DFT results

Within DFT (r2SCAN), Pd impurity at the Sigma 11 (113) symmetric tilt boundary about [11̄0] in fcc Rh (Rh substitutional site, 1.3 Å off the boundary plane, 1 solute/0.84 nm²) (remark: this method missed its lab check) is found to have an impurity segregation energy with respect to the substitutional position in bulk Rh (negative = attractive) of -0.07 eV.